DFT results

r2SCAN gives hafnium germanate (HfGeO4) (I41/a, no. 88) a lattice constant a of 4.847 Å, a lattice constant c of 10.48 Å, a density of 8.503 g/cm³, a mean distance to the nearest neighbour of 1.833 Å and a mean distance from Hf to its 8 nearest neighbours of 2.184 Å. Experiment gives it a = 4.85, c = 10.5 Å (scheelite).